First-principles data

| Formula | Case | Theory | d(Ti–N) of the breaking bond [Å] | Ti-N Mayer bond order (breaking bond) | d(H–O) of the breaking bond [Å] | H-O Mayer bond order (breaking bond) | Length of the forming Ti–O bond [Å] | Mayer bond order (MBO) of the Ti–O bond being formed |
|---|---|---|---|---|---|---|---|---|
| transition state of the gas-phase protolysis Ti(N(CH3)2)4 + CH3OH → Ti(N(CH3)2)3(CH3O) + HN(CH3)2 | on the singlet potential energy surface | ωB97X-D3(BJ) | 2.10 | 0.69 | 1.10 | 0.63 | 2.22 | 0.41 |